Calculated properties

breaking of the Si-O bond in a cluster model of SiO2, SiF3-OSi(OH)3, on reaction with F⁻ in the aqueous phase, 4 further explicit waters, etchant at 1 mol/L, associative path / LC-ωPBE-D3(BJ)/SMD//B3LYP-D4 (remark: this method missed its lab check) / ΔG of adduct intermediate IM4 with respect to the separate reactants at 25 °C -14.6 kJ mol⁻¹ / G_rel of the 5th TS (Si-O bond scission, T = 25 °C, referenced to separated reactants) -7.6 kJ mol⁻¹ / product-complex free energy at 25 °C, referenced to the free reactants -33.5 kJ mol⁻¹